short-circuited TiN(111)/Hf0.5Zr0.5O2(001)/TiN(111) capacitor with a polar Pca2_1 film and Ti-terminated electrodes, 8 cation planes thick, ordered alloy, rock-salt TiN strained to fit the film, abrupt single-domain model, polarization counted from cubic fluorite, with Ta in place of the metal of the electrode's first plane at its top interface, polarized away from the top interface, at the interface that the polarization points toward / r2SCAN+rVV10 (remark: not checked against measurements; the film became distorted at an interface; the film reconstructed here) / areal density of contacts from the film's Zr to the electrode's Ti 12.6 per nm² / shortest length of contacts from the film's Zr to the electrode's Ti 2.91 Å / mean length of contacts from the film's Zr to the electrode's Ti 3.30 Å